First-principles data

Q: What does r²SCAN + spin-orbit coupling give for tetragonal Fe6GaSi [P4/mmm]?
A: The orbital moments (spins along c, Si) is -0.004 μB and the orbital moments (spins along a, Si) is -0.003 μB.

Task: estimate the r²SCAN + spin-orbit coupling result for Ca2FeSbO6 [I4/m].
Answer: orbital moments (spins along c, Fe) 0.014 μB and orbital moments (spins along a, Fe) 0.014 μB